SrS₂ in #140 was studied in r2SCAN+rVV10, where its bulk modulus B equals 56 GPa.
Within r2SCAN meta-GGA, ZrTaN3 in Pnma is found to have a bulk modulus B of 265 GPa.
Within r2SCAN meta-GGA, CrVS3 in P-1 is found to have a bulk modulus B of 71 GPa.
Within r2SCAN meta-GGA, MnRu₃ in #194 is found to have a bulk modulus B of 235 GPa.
Within r2SCAN meta-GGA, orthorhombic Y₂TiO₅ in #62 is found to have a bulk modulus B of 148 GPa.
LiGe₂N₃ in #36 was studied in r2SCAN meta-GGA, where its bulk modulus B equals 136 GPa.
LaRh₂P₂ in #129 was studied in r2SCAN meta-GGA, where its bulk modulus B equals 162 GPa.
Within r2SCAN+rVV10, KLa₂CuSe₄ in #63 is found to have a bulk modulus B of 44 GPa.
Within r2SCAN meta-GGA, ErHf₂Sn in #63 is found to have a bulk modulus B of 91 GPa.
Within r2SCAN meta-GGA, LiV₃O₆ in #146 is found to have a bulk modulus B of 169 GPa.
Within r2SCAN meta-GGA, TiCu4Al in Cmmm is found to have a bulk modulus B of 155 GPa.
Within r2SCAN meta-GGA, LiNi₂Ir in #65 is found to have a bulk modulus B of 188 GPa.
MgF₂ in #205 was studied in r2SCAN meta-GGA, where its bulk modulus B equals 116 GPa. Measurements on MgF2 (Pa-3) find a bulk modulus of 123 GPa (PdF2 type).
Within r2SCAN meta-GGA, C14 Laves phase ScTc₂ is found to have a bulk modulus B of 201 GPa.
Mn₂Pd₃ in #139 was studied in r2SCAN meta-GGA, where its bulk modulus B equals 147 GPa.
V5SiC2 in I4/mcm was studied in r2SCAN meta-GGA, where its bulk modulus B equals 255 GPa.